Simulation summary

r²SCAN gives TaTiW5 [Fmm2, orthorhombic] an average volume per atom of 16.2 Å^3/atom. GGA-PBEsol gives AlFe4Hf3 [R-3m, rhombohedral] an average volume per atom of 13.9 Å^3/atom.